Calculations on the (010) facet of Mg2LaPt (No. 63) (15.5 Å slab) with HSE (remark: doubtful: it includes the strain energy of another functional's geometry) yield a surface energy of 0.9 J/m².